DFT results

According to PET-OMAD-S (machine-learned potential), Li2MoO4 [Fd-3m] has a G_Hill of 44.21 GPa, a Young's modulus (Voigt–Reuss–Hill average) of 112.0 GPa, a C11 of 119.2 GPa, a C12 of 60.53 GPa, a C44 of 58.18 GPa and a Poisson's ratio (Hill) of 0.267.